O vacancy with added H near the amorphous HfO₂/amorphous InGaZn₄O₇ interface, 1.8 angstroms inside the HfO₂ (amorphous) from interface 1; HSE (remark: one site in one model; this method missed its lab check); isotropic H-1 hyperfine coupling of the atom with the most spin (charge state +2): 1128.6 MHz
interstitial H atom in the vicinity of the a-SiO₂/a-InGaZnO₄ interface, host a-InGaZnO₄, depth from interface 1: 0.9 Å, bonded neighbors: 1 O at q = +1, 2 Ga at q = -1; HSE (remark: one site in one model; this method missed its lab check); isotropic H-1 hyperfine coupling of the atom with the most spin (charge state 0): 1188.7 MHz
interstitial H near the interface of Hf₀.₅Zr₀.₅O₂/SiO₂ on Si(001), 1.5 Å into the amorphous Hf0.5Zr0.5O2 from interface 3, the second interface of SiO2 with Hf0.5Zr0.5O2, bonded to 1 O at charge +1, bonded to 1 Hf at charge -1; HSE (remark: one site in one model; this method missed its lab check); isotropic H-1 hyperfine coupling of the atom with the most spin (charge state 0): 1329.9 MHz
interstitial H atom close to the interface of HfO₂/SiO₂ with Si₀.₇₅Ge₀.₂₅(001) pseudomorphically strained to Si, 1.6 Å into the amorphous SiO2 from interface 1, the upper (001) face of Si0.75Ge0.25 against SiO2, bonded to 1 O at charge +1, bonded to 1 Si at charge -1; HSE (remark: one site in one model; this method missed its lab check); isotropic H-1 hyperfine coupling of the atom with the most spin (charge state 0): 1451.8 MHz
H atom in an interstitial position near the boundary between monoclinic HfO₂(001) and amorphous SiO₂, host a-SiO₂, depth from interface 2: 3.2 Å, bonded neighbors: 1 O at q = +1, 1 Si at q = -1; HSE (remark: one site in one model; this method missed its lab check); isotropic H-1 hyperfine coupling of the atom with the most spin (charge state 0): 1456.8 MHz
interstitial H atom in the vicinity of the a-Al₂O₃/a-In₃GaZn₂O₈ interface, 0.5 Å deep in the amorphous In₃GaZn₂O₈ measured from interface #1, number of bonds: 1 to O for charge +1 e, 1 to Ga and 1 to Zn for charge -1 e; HSE (remark: one site in one model; this method missed its lab check); isotropic H-1 hyperfine coupling of the atom with the most spin (charge state 0): 1375.6 MHz
interstitial H atom in the vicinity of the a-Al₂O₃/a-InGa₃Zn₂O₈ interface, 1.3 Å deep in the amorphous InGa₃Zn₂O₈ measured from interface #2, number of bonds: 1 to O for charge +1 e, 1 to Ga and 1 to In for charge -1 e; HSE (remark: one site in one model; this method missed its lab check); isotropic H-1 hyperfine coupling of the atom with the most spin (charge state 0): 1357.4 MHz